First-principles data

Calculations on interstitial Au in Ge with DFT-r2SCAN (remark: the guest may have taken a host atom's site) yield a nearest-neighbour distance d$_{NN}$ of Au (neighbour: Ge), charge -1 of 2.34 angstrom.